Simulation summary

cesium iron fluoride Cs₂FeF₅ (P4/mmm)
functional: r²SCAN+U
average volume per atom: 21.9 Å^3/atom